Simulation summary

crystal	space group	system	functional	result
Co2SnSb	P-6m2	-	DFT (r2SCAN)	V/N 17 Å^3/atom
Al$_2$VO$_4$	Imma, no. 74	-	DFT (r2SCAN)	magnetic moment per atom 0.4 μB per atom
Ga3AlTe4	P3m1	-	hybrid DFT (HSE06)	calculated minimum direct energy gap 1.68 eV; calculated E$_{gap}$ with SO coupling 0.99 eV
Ta5MoTe4	Cmmm	(010) surface	r²SCAN+rVV10	E$_{surf}$ 0.2 J m-2
Cs2Ta2Te3Se3	C2	-	r²SCAN+rVV10	formation energy from the elements -1.0 eV per atom
Cs20Li2Cu8TiNb8MoTe40	C2	-	DFT (r2SCAN)	shear modulus of elasticity 5 GPa; E 14 GPa
Fe$_2$VAl	P4/mmm, no. 123	-	DFT (r2SCAN)	bulk modulus B$_0$ 239 GPa
La3Ta3N8	P21/c	(100) surface	DFT (r2SCAN)	E$_{surf}$ 1.4 J m-2